Calculated properties

formula	space group	system	method	result
IrRh<sub>3</sub>	P4/mmm	-	PBEsol	product of resistivity and electron mean free path in the ab plane 3.852 10⁻¹⁶ Ω m²; ρλ along the c-axis 4.207 10⁻¹⁶ Ω m²
AuCu<sub>2</sub>In	P4/mmm	-	PBEsol	product of resistivity and electron mean free path in the ab plane 8.267 10⁻¹⁶ Ω m²; ρλ along the c-axis 8.172 10⁻¹⁶ Ω m²; polycrystalline Poisson's ratio ν (Hill average) 0.375; polycrystalline P-wave velocity 3.942 km s⁻¹; polycrystalline transverse sound velocity 1.763 km s⁻¹; θ<sub>D</sub> from the mean sound velocity 239.8 K
LaScS<sub>2</sub>	R-3m	-	SOGGA	product of resistivity and electron mean free path in the ab plane 13.74 10⁻¹⁶ Ω m²; ρλ along the c-axis 11.50 10⁻¹⁶ Ω m²
Ca<sub>2</sub>Pd	I4/mcm	-	PBEsol	product of resistivity and electron mean free path in the ab plane 24.46 10⁻¹⁶ Ω m²; ρλ along the c-axis 16.11 10⁻¹⁶ Ω m²; polycrystalline Poisson's ratio ν (Hill average) 0.300; polycrystalline P-wave velocity 4.163 km s⁻¹; polycrystalline transverse sound velocity 2.227 km s⁻¹; θ<sub>D</sub> from the mean sound velocity 249.0 K
Heusler ScPd2Sn	Fm-3m	+3% uniaxial strain along [001]	PBEsol	product of resistivity and electron mean free path in the ab plane 14.65 10⁻¹⁶ Ω m²; ρλ along the c-axis 13.66 10⁻¹⁶ Ω m²; strain energy per atom 1.626 meV per atom; longitudinal stress in uniaxial tension (+) or compression (−) 1.008 GPa
hexagonal MoP	-	-	vdW-DF-C09	product of resistivity and electron mean free path in the ab plane 12.67 10⁻¹⁶ Ω m²; ρλ along the c-axis 9.080 10⁻¹⁶ Ω m²
Ta<sub>2</sub>NbWC<sub>2</sub>	P3m1	-	PBEsol	product of resistivity and electron mean free path in the ab plane 14.35 10⁻¹⁶ Ω m²; ρλ along the c-axis 13.20 10⁻¹⁶ Ω m²; polycrystalline Poisson's ratio ν (Hill average) 0.272; polycrystalline P-wave velocity 5.868 km s⁻¹; polycrystalline transverse sound velocity 3.282 km s⁻¹; θ<sub>D</sub> from the mean sound velocity 459.0 K
Ni<sub>2</sub>CuIn	P4/mmm	-	r2SCAN	product of resistivity and electron mean free path in the ab plane 20.48 10⁻¹⁶ Ω m²; ρλ along the c-axis 10.87 10⁻¹⁶ Ω m²